First-principles data

crystal, symmetry, functional, Im ε_inter at ħω = 0.5 eV, Im ε_inter at ħω = 0.75 eV, Im ε_inter at ħω = 1 eV, Im ε_inter at ħω = 1.25 eV, Im ε_inter at ħω = 1.5 eV, Im ε_inter at ħω = 2 eV
AuNbTa, #11, r2SCAN, 110, 68, 52, 45, 33, 23